First-principles data

compound, symmetry, functional, result
Sc2Cu2Ga, P4/mbm, r2SCAN meta-GGA, 3d-projected local density of states at the Fermi level per eV per scandium atom 1.04; 3d-projected local density of states at the Fermi level per eV per copper atom 0.10; 4s-projected local density of states at the Fermi level per eV per gallium atom 0.021; 4p-projected local density of states at the Fermi level per eV per gallium atom 0.42
Rb2CdBr3Cl, Immm, r2SCAN+rVV10 shifted to the HSE06 gap, "E_onset (direct absorption, α = 1/μm) 4.17 eV; calculated onset–gap separation (E_onset − E_gap) 0.36 eV; E_onset (direct absorption, α = 10/μm) 4.87 eV; direct optical absorption coefficient α at λ = 589 nm 0.00 per μm; ideal solar cell efficiency η (thickness L = 0.5 μm, direct absorption) 0.0 %"